{"formula": "thermal ALD of TaN from TaI₅ followed by (CH₃)₂NNH₂ on the N-terminated ε-TaN(101̄1) surface", "case": "doses: 10 Pa for 2 s then 100 Pa for 10 s, with 5 s purges", "xc": "a mean-field microkinetic model on rev-vdW-DF2 (worse than guessing on published processes)", "remark": "this model missed its lab check; the model lacks some of a nitride's states, so a lack of growth may be false; no growth of TaN; that may be false, as this functional puts deposition too far uphill", "net N gain per ALD cycle at a substrate temperature of 100 °C [atoms/nm²]": 0.00, "net Ta gain per ALD cycle at a substrate temperature of 100 °C [atoms/nm²]": 0.00}